When holes in K₂H₇P₃O₉ (space group P1̄, triclinic) is calculated with r2SCAN + SOC (remark: The holes are so heavy that they may hop rather than move in bands, which the calculation assumes), the Seebeck coefficient at 900 K and a carrier concentration of 1e+18 cm⁻³ is 840 uV/K, the Seebeck coefficient at 900 K and a carrier concentration of 1e+19 cm⁻³ is 641 uV/K, the Seebeck coefficient at 900 K and a carrier concentration of 1e+20 cm⁻³ is 443 uV/K and the Seebeck coefficient at 900 K and a carrier concentration of 1e+21 cm⁻³ is 243 uV/K.
When holes in In₂Te₃ (indium(III) telluride) (space group Imm2, orthorhombic) is calculated with HSE06 + SOC, the Seebeck coefficient at 900 K and a carrier concentration of 1e+18 cm⁻³ is 529 uV/K, the Seebeck coefficient at 900 K and a carrier concentration of 1e+19 cm⁻³ is 428 uV/K, the Seebeck coefficient at 900 K and a carrier concentration of 1e+20 cm⁻³ is 236 uV/K and the Seebeck coefficient at 900 K and a carrier concentration of 1e+21 cm⁻³ is 68 uV/K.
We ran r2SCAN + SOC on holes in MgIn2O4 (space group P4122) and found that its Seebeck coefficient at 900 K and a carrier concentration of 1e+18 cm⁻³ is 866 uV/K, its Seebeck coefficient at 900 K and a carrier concentration of 1e+19 cm⁻³ is 668 uV/K, its Seebeck coefficient at 900 K and a carrier concentration of 1e+20 cm⁻³ is 470 uV/K and its Seebeck coefficient at 900 K and a carrier concentration of 1e+21 cm⁻³ is 272 uV/K.
When holes in AuBS2 (space group C2/c) is calculated with HSE06 + SOC, the Seebeck coefficient at 900 K and a carrier concentration of 1e+18 cm⁻³ is 656 uV/K, the Seebeck coefficient at 900 K and a carrier concentration of 1e+19 cm⁻³ is 458 uV/K, the Seebeck coefficient at 900 K and a carrier concentration of 1e+20 cm⁻³ is 264 uV/K and the Seebeck coefficient at 900 K and a carrier concentration of 1e+21 cm⁻³ is 91 uV/K.